Simulation summary

When TaIrSe4 [Cm] is calculated with HSE06, the calculated band gap of the monolayer is 1.08 eV. When PbSe [Cmcm] is calculated with HSE06, the calculated band gap of the monolayer is 1.85 eV. We ran HSE06 on Mn2PtSe6 [C2/m] and found that its calculated band gap of the monolayer is 0.64 eV. We ran HSE06 on SiTe [C2] and found that its calculated band gap of the monolayer is 1.14 eV. When Ba6RhIr [#12] is calculated with r2SCAN+rVV10, the calculated band gap of the monolayer is 0.00 eV. We ran HSE06 on ScTeBr [#59] and found that its calculated band gap of the monolayer is 1.35 eV. When arsenic trisulfide (As2S3) [#166] is calculated with HSE06, the calculated band gap of the monolayer is 1.52 eV. When ScPu2Br6 [#12] is calculated with r2SCAN+rVV10, the calculated band gap of the monolayer is 0.11 eV, the calculated smallest monolayer direct gap within a single spin channel is 0.17 eV and the calculated energy gap of an isolated layer including spin–orbit effects is 0.00 eV. We ran HSE06 on nickel perrhenate (NiRe2O8) [#12] and found that its calculated band gap of the monolayer is 4.69 eV. We ran r2SCAN+rVV10 on FeTaTe2 [#8] and found that its calculated band gap of the monolayer is 0.42 eV, its calculated monolayer direct band gap is 0.50 eV and its calculated energy gap of an isolated layer including spin–orbit effects is 0.32 eV. We ran HSE06 on LaAsO3 [R-3m] and found that its calculated band gap of the monolayer is 5.48 eV. We ran r2SCAN+rVV10 on HfZrSeS5 [#6] and found that its calculated band gap of the monolayer is 1.32 eV, its calculated monolayer direct band gap is 1.39 eV and its calculated energy gap of an isolated layer including spin–orbit effects is 1.31 eV. When UIClF [R3m] is calculated with HSE06, the calculated band gap of the monolayer is 2.78 eV. We ran HSE06 on VSe2Br2 [P-1] and found that its calculated band gap of the monolayer is 2.34 eV. We ran HSE06 on boron monoselenide (BSe) [#164] and found that its calculated band gap of the monolayer is 3.86 eV. We ran r2SCAN+rVV10 on FeNbS5 [#11] and found that its calculated band gap of the monolayer is 0.00 eV. When thallium selenite (Tl2SeO3) [#12] is calculated with HSE06, the calculated band gap of the monolayer is 4.30 eV. We ran HSE06 on SrPd2F6 [C2/m] and found that its calculated band gap of the monolayer is 2.67 eV. We ran HSE06 on SrSnF4 [#129] and found that its calculated band gap of the monolayer is 5.04 eV. When InSeCl [P21/c] is calculated with HSE06, the calculated band gap of the monolayer is 3.43 eV. When calcium gluconate (C12H22CaO14) [#5] is calculated with HSE06, the calculated band gap of the monolayer is 6.24 eV. When lithium yttrium borohydride (LiY(BH4)4) [#111] is calculated with HSE06, the calculated band gap of the monolayer is 7.27 eV. We ran r2SCAN+U+rVV10 on Cr3TeI6Cl [P3m1] and found that its calculated band gap of the monolayer is 1.08 eV, its calculated monolayer direct band gap is 1.23 eV and its calculated energy gap of an isolated layer including spin–orbit effects is 0.80 eV. We ran HSE06 on Sn2GeF8 [#12] and found that its calculated band gap of the monolayer is 5.23 eV.